DFT results

* TaNbMoRh in P4mm: r2SCAN absorptive part of the interband relative permittivity at 0.5 eV 60, absorptive part of the interband relative permittivity at 0.75 eV 47, absorptive part of the interband relative permittivity at 1 eV 41, absorptive part of the interband relative permittivity at 1.25 eV 39, absorptive part of the interband relative permittivity at 1.5 eV 38, absorptive part of the interband relative permittivity at 2 eV 43
* CaRh2Ge in P63/mmc: r2SCAN absorptive part of the interband relative permittivity at 0.5 eV 80, absorptive part of the interband relative permittivity at 0.75 eV 45, absorptive part of the interband relative permittivity at 1 eV 31, absorptive part of the interband relative permittivity at 1.25 eV 37, absorptive part of the interband relative permittivity at 1.5 eV 26, absorptive part of the interband relative permittivity at 2 eV 19
* MnPt2Au in P4/mmm: r2SCAN absorptive part of the interband relative permittivity at 3 eV 15, absorptive part of the interband relative permittivity at 5 eV 6.1
* Mg2PdPt6 in P42/mnm: r2SCAN absorptive part of the interband relative permittivity at 3 eV 14, absorptive part of the interband relative permittivity at 5 eV 4.8
* BaYBr4 in C2/c: r²SCAN+rVV10 absorptive part of the interband relative permittivity at 3 eV 0.30, absorptive part of the interband relative permittivity at 5 eV 0.08
* PbLaPaO2 in I4mm: r2SCAN absorptive part of the interband relative permittivity at 0.5 eV 13, absorptive part of the interband relative permittivity at 0.75 eV 19, absorptive part of the interband relative permittivity at 1 eV 13, absorptive part of the interband relative permittivity at 1.25 eV 8.9, absorptive part of the interband relative permittivity at 1.5 eV 9.7, absorptive part of the interband relative permittivity at 2 eV 10
* NbV2W3 in C2/m: r2SCAN absorptive part of the interband relative permittivity at 0.5 eV 80, absorptive part of the interband relative permittivity at 0.75 eV 41, absorptive part of the interband relative permittivity at 1 eV 31, absorptive part of the interband relative permittivity at 1.25 eV 29, absorptive part of the interband relative permittivity at 1.5 eV 28, absorptive part of the interband relative permittivity at 2 eV 24
* Sr2RhPt3Sn4 in P-4m2: r2SCAN absorptive part of the interband relative permittivity at 0.5 eV 43, absorptive part of the interband relative permittivity at 0.75 eV 47, absorptive part of the interband relative permittivity at 1 eV 39, absorptive part of the interband relative permittivity at 1.25 eV 29, absorptive part of the interband relative permittivity at 1.5 eV 22, absorptive part of the interband relative permittivity at 2 eV 12
* Sr3SnGe3 in Cmcm: r2SCAN absorptive part of the interband relative permittivity at 3 eV 14, absorptive part of the interband relative permittivity at 5 eV 6.3
* Au2Sb3 in R-3m: r2SCAN absorptive part of the interband relative permittivity at 0.5 eV 129, absorptive part of the interband relative permittivity at 0.75 eV 69, absorptive part of the interband relative permittivity at 1 eV 37, absorptive part of the interband relative permittivity at 1.25 eV 28, absorptive part of the interband relative permittivity at 1.5 eV 26, absorptive part of the interband relative permittivity at 2 eV 25
* Mn6C2N in P-31m: r2SCAN absorptive part of the interband relative permittivity at 3 eV 14, absorptive part of the interband relative permittivity at 5 eV 9.1
* Zr2Au6In in C2/m: r2SCAN absorptive part of the interband relative permittivity at 3 eV 15, absorptive part of the interband relative permittivity at 5 eV 12
* SrPdPtP in Imm2: r2SCAN absorptive part of the interband relative permittivity at 0.5 eV 13, absorptive part of the interband relative permittivity at 0.75 eV 12, absorptive part of the interband relative permittivity at 1 eV 12, absorptive part of the interband relative permittivity at 1.25 eV 13, absorptive part of the interband relative permittivity at 1.5 eV 14, absorptive part of the interband relative permittivity at 2 eV 11
* Ca2Pt7GaAs3 in I-4m2: r2SCAN absorptive part of the interband relative permittivity at 0.5 eV 40, absorptive part of the interband relative permittivity at 0.75 eV 33, absorptive part of the interband relative permittivity at 1 eV 40, absorptive part of the interband relative permittivity at 1.25 eV 33, absorptive part of the interband relative permittivity at 1.5 eV 30, absorptive part of the interband relative permittivity at 2 eV 21
* Y3RuCu in Pmmn: r2SCAN absorptive part of the interband relative permittivity at 3 eV 12, absorptive part of the interband relative permittivity at 5 eV 5.2
* YSc3As4 in Cmmm: r2SCAN absorptive part of the interband relative permittivity at 0.5 eV 2.9, absorptive part of the interband relative permittivity at 0.75 eV 0.48, absorptive part of the interband relative permittivity at 1 eV 3.1, absorptive part of the interband relative permittivity at 1.25 eV 16, absorptive part of the interband relative permittivity at 1.5 eV 15, absorptive part of the interband relative permittivity at 2 eV 13